With rVV10, we obtain for FeSiU [Pnma] a DOS near E_F (about ±0.4 eV) of 1.532 states/eV per atom.
With HISS, we obtain for Ta3C2 [R-3m] a DOS near E_F (about ±0.4 eV) of 0.244 states/eV per atom.
With r2SCAN, we obtain for a neutral V_{Si} center (site 3 of 4) in C3Si7 [I-4m2] (50-atom supercell) a DOS near E_F (about ±0.4 eV) of 0.057 states/eV per atom.
Calculations on Ti4AuZn [P4/mmm] with r2SCAN+SOC yield a DOS near E_F (about ±0.4 eV) of 0.690 states/eV per atom.
Calculations on In2ScZr9 [P4/mmm] with MS-B86bl yield a DOS near E_F (about ±0.4 eV) of 1.100 states/eV per atom.
Calculations on a Ge_{Bi} center in Bi2LaY [R-3m] (sublattice concentration 1/14) with r2SCAN yield a DOS near E_F (about ±0.4 eV) of 0.239 states/eV per atom.
Calculations on a Ta_{Nb} center in NbZn3Zr4 [P4/mmm] (sublattice concentration 1/4) with PBEsol yield a DOS near E_F (about ±0.4 eV) of 0.850 states/eV per atom.
Calculations on a neutral Ta_{Rh} center in Rh2Ta3V3 [R32] (32-atom supercell) with HISS yield a DOS near E_F (about ±0.4 eV) of 0.510 states/eV per atom.
With r2SCAN, we obtain for a Zn_{Mg} center in Ca2MgNi2 [C2/m] (sublattice concentration 1/7) a DOS near E_F (about ±0.4 eV) of 0.478 states/eV per atom.
With r2SCAN, we obtain for MoNiAl10 [R-3] a DOS near E_F (about ±0.4 eV) of 0.473 states/eV per atom.
Calculations on Ta substituting for Nb in Ti2NbZn [P4/mmm] (1 in 8) with r2SCAN yield a DOS near E_F (about ±0.4 eV) of 0.948 states/eV per atom.
With r2SCAN+rVV10, we obtain for a neutral V_{O} center in Cu3Fe4LuO12 [Im-3] (40-atom supercell) (remark: doubtful) a DOS near E_F (about ±0.4 eV) of 0.243 states/eV per atom, a spin polarisation near the Fermi level of -1.06 %, a net magnetic moment of the simulation cell (spin only) of 29.87 Bohr magnetons and a highest spin moment of any atom of 3.696 Bohr magnetons.
With PBEsol, we obtain for Ba5Cd5Zn [Amm2] a DOS near E_F (about ±0.4 eV) of 0.875 states/eV per atom and a formation energy referenced to the P-6m2 phases of Ba5Zn6 and Ba5Cd6 of 3.903 meV atom⁻¹.
Calculations on a Si_{In} center (8-fold site) in BiIn10Sn4 [I4/m] (sublattice concentration 1/20) with LDA yield a DOS near E_F (about ±0.4 eV) of 0.451 states/eV per atom.
With r2SCAN+rVV10, we obtain for an Al_{Ge} center (3-fold site) in Ge2SbSe3 [P-1] (sublattice concentration 1/12) a DOS near E_F (about ±0.4 eV) of 0.214 states/eV per atom.
Calculations on Pb substituting for Al (site 2 of 5) in MgLa2Al7 [P-4m2] (1 in 28) with WC yield a DOS near E_F (about ±0.4 eV) of 0.479 states/eV per atom.
Calculations on a neutral Ca_{i} center in Ca2MgPd3Sb4 [P-4m2] (30-atom supercell) with HSE06 yield a DOS near E_F (about ±0.4 eV) of 0.257 states/eV per atom.
Calculations on Ta17VN18 [R3m] with HSEsol yield a DOS near E_F (about ±0.4 eV) of 0.029 states/eV per atom.
With PBEsol, we obtain for a neutral In_{Sb} center (site 2 of 4) in Au4In3Sb4Sn [Cm] (36-atom supercell) a DOS near E_F (about ±0.4 eV) of 0.370 states/eV per atom.
With HSE06, we obtain for Fe2P-type GePt2 a DOS near E_F (about ±0.4 eV) of 0.184 states/eV per atom.
Calculations on a Ge_{C} center (next to 3 V and 3 Zr) in C5V2Zr3 [C2/m] (sublattice concentration 1/15) with HISS yield a DOS near E_F (about ±0.4 eV) of 0.152 states/eV per atom.
Calculations on a Nb_{Hf} center in Hf2NTaTi [P4/mmm] (sublattice concentration 1/12) with r2SCAN yield a DOS near E_F (about ±0.4 eV) of 0.647 states/eV per atom.
Calculations on a Zn_{Mg} center in BaInMgSr [F-43m] (sublattice concentration 1/8) with r2SCAN+SOC yield a DOS near E_F (about ±0.4 eV) of 0.746 states/eV per atom.
With r2SCAN+D3(BJ)-ATM, we obtain for Pd12Ag3Cu [P4/mmm] a DOS near E_F (about ±0.4 eV) of 0.892 states/eV per atom.